[HISS] incorporated water (one molecule, as H2O or two hydroxyls) in InGaZnO4 glass cooled at 270 K ps⁻¹, at a site beside a void where it rests at charge 0 as two hydroxyls, with O bonded to Ga at 1.99 Å, Zn at 2.02 Å, Zn at 2.03 Å, and O bonded to Ga at 2.03 Å, In at 2.26 Å, In at 2.46 Å, Fermi level at the conduction band minimum, against water vapour (remark: a learned potential made the glass; not checked against measurements, and a related check on crystals missed; without dispersion; one site in one model): defect formation energy E^f[X^q] for q = 0 = -1.46 eV
[r2SCAN+rVV10//rev-vdW-DF2] MoCp adsorbed on Mo(111) (remark: the same calculation in rev-vdW-DF2 missed its lab check): formation energy (reference species: Mo(s), CH4(g), H2(g)) = 3.80 eV
[rev-vdW-DF2] Ta(C2H4)(CH3)3Cl adsorbed on Al-terminated Al3Ta(110) (remark: this method missed its lab check): ΔE_f [Ta(s), CH4(g), HCl(g), H2(g) reference] = 2.41 eV
[DD-PBE0] interstitial O in amorphous In-Ga oxide (In:Ga = 1:1), at a site where it rests at charge 0 as a peroxide ion, with O bonded to Ga at 1.93 Å, Ga at 1.94 Å, and O bonded to Ga at 1.98 Å, In at 2.15 Å, Fermi level at the conduction band minimum, against ½O2 (remark: a learned potential made the glass; not checked against measurements, and a related check on crystals missed; a single hole may be bound too weakly; one site in one model; includes a lasting rearrangement of the glass): defect formation energy E^f[X^q] for q = -1 = -0.35 eV
[RPBE//rev-vdW-DF2] Ti(N(CH3)2)2(NH2)Cl2 adsorbed on N/Ti-terminated TiN(100) (remark: the same calculation in rev-vdW-DF2 missed its lab check): ΔE_f (vs. Ti(s), CH4(g), NH3(g), HCl(g), H2(g)) = 0.07 eV
[r2SCAN+rVV10//rev-vdW-DF2] CH3CH2CH2C adsorbed on Rh(111) (remark: the same calculation in rev-vdW-DF2 missed its lab check; the slab's lower magnetic state isn't used): reaction energy of formation from gaseous CH4 and gaseous H2 = 2.11 eV
[DFT-r2SCAN] N occupying the oxygen site in amorphous 5:1:6 In-Ga-Zn oxide, at an O site originally bonded to Zn at 1.99 Å, In at 2.05 Å, Zn at 2.12 Å, In at 2.31 Å, Fermi level at the conduction band minimum, against ½N2 and ½O2 (remark: a learned potential made the glass; not checked against measurements, and a related check on crystals missed; one site in one model; in a larger cell the conduction band may take its electrons): defect formation energy E^f[X^q] for q = -1 = 4.66 eV
[HISS] O vacancy near the interface of HfO2/SiO2 on Si(001), 0.5 Å into the amorphous SiO2 from interface 2, the first interface of SiO2 with HfO2, at a site bonded to 2 Hf + 1 Si, Fermi level at the VBM of Si, against O2 molecules (remark: one site in one model; a nearby site is lower; a lower state of another sort isn't counted; not checked against measurements): E^f (q = +1) = 5.68 eV
[r2SCAN+rVV10//rev-vdW-DF2] adsorbed SiH2Br on silicon-terminated MoSi2(10-11) (hexagonal polymorph) (remark: the same calculation in rev-vdW-DF2 missed its lab check; some starts fell apart, so it may be short-lived): formation energy E_f with respect to gaseous SiH4, HBr and H2 = -1.57 eV
[DFT-HSE06] interstitial O near the interface of Si4O5N2 on Si(001), 0.5 Å into the amorphous Si4O5N2 from interface 2, bonded to 2 Si at charge 0, Fermi level at the VBM of Si, against O2 molecules (remark: one site in one model; the defect moves or rebonds away from this site; not checked against measurements): E^f (q = 0) = -3.90 eV
[rev-vdW-DF2] adsorbed CH3C(C)(CH3)NH2 on Co(0001) (remark: this method missed its lab check): formation energy E_f with respect to gaseous CH4, NH3 and H2 = 2.68 eV
[DFT-HSE06] Cl_O in amorphous In-Zn oxide (In:Zn = 2:1), mean over sites, Fermi level at the conduction band minimum, against ½Cl2 and ½O2 (remark: a learned potential made the glass; not checked against measurements; the sites that gave a value needn't be typical; some sites trap no further electrons; some of its traps are shallow in r2SCAN, and may ionise in a larger cell): defect formation energy E^f[X^q] for q = -1 = 3.02 eV
[DFT-HSE06] N_O in amorphous Ga-Zn oxide (Ga:Zn = 5:1), at an O site originally bonded to Ga at 1.81 Å, Ga at 1.84 Å, Zn at 2.08 Å, Fermi level at the conduction band minimum, against ½N2 and ½O2 (remark: a learned potential made the glass; not checked against measurements, and a related check on crystals missed; one site in one model): defect formation energy E^f[X^q] for q = +1 = 6.53 eV, defect formation energy E^f[X^q] for q = -1 = 3.24 eV
[r2SCAN+rVV10//rev-vdW-DF2] cyclo[CCCH(O)CHCH] adsorbed on Ir(211) (remark: the same calculation in rev-vdW-DF2 missed its lab check): formation energy E_f with respect to gaseous H2O, CH4 and H2 = 5.99 eV
[HSE06 (relaxed in HSE06)] interstitial fluorine in amorphous indium gallium zinc oxide (In:Ga:Zn = 3:1:1), at a site where it rests at charge -1 as a fluoride ion, with F bonded to Ga at 2.13 Å, In at 2.13 Å, Fermi level at the conduction band minimum, against ½F2 (remark: a learned potential made the glass; not checked against measurements; one site in one model): defect formation energy E^f[X^q] for q = -1 = -2.45 eV
[rev-vdW-DF2] Ru(cyclo[CCHCHCHCHCH]) adsorbed on Ru/Si-terminated CsCl-type RuSi(110) (remark: this method missed its lab check): formation energy (reference species: Ru(s), CH4(g), H2(g)) = 7.39 eV
[DD-PBE0] self-trapped holes (a peroxide at charge +2) in amorphous In-Ga-Zn oxide (In:Ga:Zn = 4:1:1), on atoms within a few Å of an O site at the top of the valence band, originally bonded to Ga at 1.83 Å, Zn at 1.94 Å, Zn at 2.10 Å, In at 2.17 Å, Fermi level at the conduction band minimum, against the perfect film (remark: a learned potential made the glass; not checked against measurements, and a related check on crystals missed; one site in one model): defect formation energy E^f[X^q] for q = +2 = 3.30 eV
[optB88-vdW//rev-vdW-DF2] Mo((CH3)3CN) adsorbed on Mo/N-terminated β-Mo2N(001) (remark: the same calculation in rev-vdW-DF2 missed its lab check; the program warned about an electronic state): ΔE_f [Mo(s), CH4(g), NH3(g), H2(g) reference] = 2.90 eV
[RPBE//rev-vdW-DF2] Al(N(CH3)2)Br adsorbed on Al-terminated γ-TiAl(110) (remark: the same calculation in rev-vdW-DF2 missed its lab check): ΔE_f (vs. Al(s), HBr(g), CH4(g), NH3(g), H2(g)) = -0.18 eV
[DFT-r2SCAN] oxygen vacancy near the a-ZrO2/a-Al2O3 interface, 0.1 Å into the amorphous Al2O3 from interface 1, at a site bonded to 1 Al + 2 Zr, Fermi level at the VBM of amorphous ZrO2, against O2 molecules (remark: one site in one model; the defect moves or rebonds away from this site; not checked against measurements): E^f (q = +1) = 2.04 eV
[DFT-r2SCAN] extra H2O (molecular or dissociated to form two hydroxyls) in amorphous Ga2O3, at a site beside a void where it rests at charge 0 as two hydroxyls, with O bonded to Ga at 1.92 Å, Ga at 1.94 Å, and O bonded to Ga at 1.88 Å, Ga at 1.95 Å, Fermi level at the conduction band minimum, against water vapour (remark: a learned potential made the glass; not checked against measurements, and a related check on crystals missed; without dispersion; one site in one model): defect formation energy E^f[X^q] for q = 0 = -0.53 eV
[optB88-vdW//rev-vdW-DF2] N atom adsorbed on Ru(0001) at a F precoverage of 7.9 nm⁻², 1.02 nm² cell (remark: the same calculation in rev-vdW-DF2 missed its lab check on clean surfaces): reaction energy of formation from gaseous NH3 and gaseous H2 = 0.12 eV, shift in adsorption energy vs. the clean surface (positive if weaker) = 0.50 eV
[DFT-HSE06] silicon monovacancy near the interface of Si3N4 with the (001) face of silicon, 9.3 Å into the Si from interface 2, at a site bonded to 4 Si, Fermi level at the VBM of Si, against Si (remark: one site in one model; not checked against measurements): E^f (q = -2) = 5.78 eV
[HSE06 (relaxed in HSE06)] N_O in amorphous In-Zn oxide (In:Zn = 1:1), at an O site originally bonded to In at 2.08 Å, In at 2.12 Å, In at 2.15 Å, Fermi level at the conduction band minimum, against ½N2 and ½O2 (remark: a learned potential made the glass; not checked against measurements, and a related check on crystals missed; one site in one model; may include the glass's own relaxation; includes a lasting rearrangement of the glass): defect formation energy E^f[X^q] for q = +1 = 5.89 eV